Calculated properties

Compound & Space group & Case & Theory & Remark & Result \\
\hline
hydroxylated wurtzite ZnO(0001) (5.6 bridging OH/nm²) & - & surface O atom (bonded to Zn, and to Si of the adsorbate; accepting an H bond from O; 0.7 Å above the adsorbate-free surface's top heavy atom) beside reacted SiHMe3 (split into C3H9Si (on O) and H (on Zn)), coverage 0.92 × 10¹⁴ cm⁻² & r2SCAN on r2SCAN+rVV10 geometries & the slab has an unscreened polarization field; other products may be lower & O Bader charge (ground state) -1.51 e; QTAIM charge of O in the presence of the core hole, including the hole's charge -0.88 e \\
α-Al$_{2}$O$_{3}$ & R-3c, No. 167 & ($\mathrm{Hf_{Al}}$ + $\mathrm{O_{i}}$) complex, defect charge of -1 & r2SCAN & - & average Bader charge of 3 O atoms 2.8 Å from the defect center (lower-valued of 2 types at that distance) -1.66 e; O QTAIM charge (single atom, 2.8 Å from the defect centre, higher-valued of 2 site types there) -1.59 e; Bader charge on a single O atom at 2.9 Å from the defect centre, the lower of 2 distinct values there -1.68 e; O QTAIM charge (single atom, 2.9 Å from the defect centre, higher-valued of 2 site types there) -1.60 e; Bader charge on a single O atom at 3.2 Å from the defect centre, the lower of 2 distinct values there -1.67 e; O QTAIM charge (single atom, 3.2 Å from the defect centre, higher-valued of 2 site types there) -1.61 e \\
rutile TiO$_{2}$ & P4$_{2}$/mnm, No. 136 & ($\mathrm{Al_{Ti}}$ + $\mathrm{Ga_{Ti}}$) complex, defect charge of -2 & r2SCAN & - & O Bader charge (mean of 2 atoms, 1.3 Å from defect centre) -1.29 e; O Bader charge (mean of 2 atoms, 2.4 Å from defect centre) -1.25 e; O Bader charge (mean of 2 atoms, 2.5 Å from defect centre) -1.18 e; Ti Bader charge (mean of 2 atoms, 3.1 Å from defect centre) 2.33 e; average Bader charge of 2 O atoms 3.2 Å from the defect center (lower-valued of 2 types at that distance) -1.28 e; mean net Bader charge of 2 oxygen atoms located 3.2 Å from the center of the defect (algebraically higher of 2 site types there) -1.19 e \\
(101)-oriented α-cristobalite SiO$_{2}$ with a single-silanol surface concentration of 4.9 × 10¹⁴ cm⁻² & - & O atom (in C2H6GaO3; bonded to 2 O) of the adsorbed product of the step O-GaMe2* + O3 → O-GaMe(OOOMe)* (earlier: GaMe3 binds at O-H and loses Me as CH4), coverage 0.61 × 10¹⁴ cm⁻² & r2SCAN on r2SCAN+rVV10 geometries & the product may have lower forms; less sure, as electrons probably drifted into a level that the hole pulls down & QTAIM charge of O in the presence of the core hole, including the hole's charge 0.02 e; change in adsorbate Bader electron population from the ground state to the core-hole state (overestimates electron transfer) 0.15 \\
bromellite (BeO) & - & ($\mathrm{B_{Be}}$ + $\mathrm{V_{Be}}$) complex, charge -1, atom: O with 3 Be at 1.53 to 1.55 Å, 1.8 Å from the defect & r2SCAN & - & net Bader charge on O in the ground state -1.68 e; Bader charge difference Δq of O (defective minus pristine crystal) 0.04 e \\
monoclinic ZrO$_{2}$ & - & ($\mathrm{Hf_{Zr}}$ + $\mathrm{Si_{Zr}}$) complex, defect charge of 0 & r2SCAN & - & q$_{Bader}$(O) for one atom 0.8 Å from the defect center -1.50 e; q$_{Bader}$(O) for one atom 1.8 Å from the defect center -1.30 e; q$_{Bader}$(O) for one atom 2.5 Å from the defect center -1.51 e; q$_{Bader}$(O) for one atom 2.6 Å from the defect center -1.30 e; q$_{Bader}$(O) for one atom 2.7 Å from the defect center -1.35 e; q$_{Bader}$(O) for one atom 2.8 Å from the defect center -1.49 e \\
hydroxylated monoclinic HfO2(-111), with 2.3 terminal OH, 2.3 bridging OH and 2.3 H2O per nm² & - & O atom (bonded to 2 H, and to Hf of the surface; donating an H bond to O) of intact adsorbed H2O, coverage 0.76 per nm² & r2SCAN on r2SCAN+rVV10 geometries & - & O Bader charge (ground state) -1.34 e; QTAIM charge of O in the presence of the core hole, including the hole's charge -0.85 e; change in adsorbate Bader electron population from the ground state to the core-hole state (overestimates electron transfer) 0.24 \\
bare Al(111) surface & - & O atom (in CO; bonded to C) of reacted CO2 (split into O (on Al) and CO (on Al)), coverage 0.91 × 10¹⁴ cm⁻² & r2SCAN on r2SCAN+rVV10 geometries & other products may be lower & O Bader charge (ground state) -1.13 e; QTAIM charge of O in the presence of the core hole, including the hole's charge -0.75 e; change in adsorbate Bader electron population from the ground state to the core-hole state (overestimates electron transfer) 1.11 \\